Computed values

According to DFT-r2SCAN, Hf3Zr2Ni2 (space group C2/m) has a bulk modulus B0 of 124 GPa.
According to DFT-r2SCAN, tetragonal ZrNi₂Ge₃ (space group #139) has a mean Bader charge on zirconium atoms of 1.67 e, a mean Bader charge on nickel atoms of -0.54 e and a mean Bader charge on germanium atoms of -0.20 e.
According to DFT-r2SCAN, orthorhombic RhPd₄Pt₃ (space group #25) has a Rh 4d orbital occupancy per atom of 8.1, a centroid of the occupied Rh 4d PDOS (EF = 0) of -2.71 eV, a Pd 4d orbital occupancy per atom of 9.2, a centroid of the occupied Pd 4d PDOS (EF = 0) of -2.84 eV, a Pt 5d orbital occupancy per atom of 8.9 and a centroid of the occupied Pt 5d PDOS (EF = 0) of -3.19 eV.
At the DFT-HSE06 level, hexagonal RaCa₂In₆O₁₂ (space group #174) shows a calculated lowest direct bandgap of 3.53 eV, a bandgap calculated with spin–orbit coupling (SOC) of 3.52 eV and a calculated direct band gap with SOC of 3.54 eV.